Computed values

[r²SCAN] monoclinic Li3NbO4 (C2/m), element: Li: Li intercalation capacity = 74 mAh/g
[derived from the filling of voids (a learned potential's choice of filling)] monoclinic YNbO4 (P2/c), element: Li: Li intercalation capacity = 106 mAh/g
[r²SCAN] V2O5 (P4/n), element: Li: Li intercalation capacity = 72 mAh/g